## cubic CoN (F-43m), -4.5% uniaxial strain along [110]
DFT-HSE06 results
volume: 9.2 Å³/atom

## MnIr (Pmma)
DFT-HSE06 results
remark: not the ground state; doubtful
lowest optical phonon at the zone centre (negative if imaginary): 114.6 cm⁻¹